First-principles data

Crystal & System & Theory & Remark & Mean energy of the lowest majority-spin Nb d level in the conduction band (above the valence band edge) [eV] & Bottom of the lowest majority-spin Nb d level in the conduction band (above the valence band edge) [eV] & Top of the lowest majority-spin Nb d level in the conduction band (above the valence band edge) [eV] & Fractional occupation of the lowest-energy majority-spin Nb d level in the CB [%] & Share on Nb of the lowest majority-spin Nb d level in the conduction band [%] \\
\hline
Nb-doped InGaZnO4 (R3m, 11.1% of In sites substituted, 1.4×10²¹ cm⁻³) & Ga and Zn ordered into separate layers, periodic C1h impurity centers in the neutral charge state, lattice vectors from r2SCAN before doping, SOC off & LAK on r2SCAN geometries & not checked against measurements; another form is close in energy, and other methods may prefer it & 2.28 & 2.21 & 2.33 & 100 & 76 \\
Nb-doped InGaZnO4 (R3m, 25% of Ga sites substituted, 3.1×10²¹ cm⁻³) & Ga and Zn ordered into separate layers, periodic C1h impurity centers in the neutral charge state, lattice vectors from r2SCAN before doping, SOC off & HSE06 on r2SCAN geometries & not checked against measurements; another form is close in energy, and other methods may prefer it & 2.95 & 2.90 & 3.01 & 100 & 76 \\
niobium-doped P6₃mc ZnO with 2.08% substitution on the zinc sublattice (8.8×10²⁰ dopant atoms/cm³) & periodic array of neutral dopants, at the undoped r2SCAN lattice, site symmetry m, no spin-orbit coupling & LAK on r2SCAN geometries & not checked against measurements; another form is close in energy, and other methods may prefer it & 2.07 & 2.02 & 2.10 & 100 & 70 \\